- 4H-silicon carbide, silver-on-carbon substitution, 2b site, CN = 4 (Si), d_avg = 1.88 Å: DD-RSH-CAM distance from the Ag atom to its nearest neighbour, Si (charge +3) 2.33 Å, displacement of the Ag atom from the lattice site (charge +3) 0.06 Å, distance from the Ag atom to its nearest neighbour, Si (charge +2) 2.29 Å, displacement of the Ag atom from the lattice site (charge +2) 0.21 Å, distance from the Ag atom to its nearest neighbour, Si (charge +1) 2.24 Å, displacement of the Ag atom from the lattice site (charge +1) 0.34 Å